As for Ge in plane 5 (site 3, with 3 Ge and 1 Si as neighbours) at a contact of amorphous Ti0.50(Si,Ge)0.50 on Si0.5Ge0.5, sample 9
functional: a tunnelling model on HSE06 (our DFT code, unrelaxed)
log₁₀ of contact resistivity ρc in Ω-cm²: -9.54

In_Si defect coordinated to 1 Ti and 4 Si at site 4 in plane 2 of Si/a-Ti0.50Si0.50 junction sample 4
functional: a tunnelling model on r2SCAN (VASP, relaxed, spin orbit: False)
log₁₀ of contact resistivity ρc in Ω-cm²: -8.72

silicon contacted by amorphous Ti0.50Si0.50 (sample 14) with As in place of Si at site 4 of plane 4 (4 neighboring Si atoms)
functional: a tunnelling model on r2SCAN (VASP, relaxed)
log₁₀ of contact resistivity ρc in Ω-cm²: -9.50

silicon contacted by amorphous Ti0.33Si0.67 (sample 2) with B in place of Si at site 1 of plane 3 (4 neighboring Si atoms)
functional: a tunnelling model on r2SCAN (our DFT code, unrelaxed)
log₁₀ of contact resistivity ρc in Ω-cm²: -9.35

interstitial Ga in the amorphous film of an a-Ti0.50Si0.50/Si contact (site 2, 1 Ti and 5 Si neighbors, sample 4)
functional: a tunnelling model on r2SCAN (VASP, relaxed)
log₁₀ of contact resistivity ρc in Ω-cm²: -8.36

Si0.5Ge0.5 contacted by amorphous Ti0.50(Si,Ge)0.50 (wide sample 3) with Ga in place of Ge at site 5 of plane 5 (neighboring atoms: 3 Ge, 1 Si)
functional: a tunnelling model on r2SCAN (VASP, relaxed, k points: 3)
log₁₀ of contact resistivity ρc in Ω-cm²: -9.27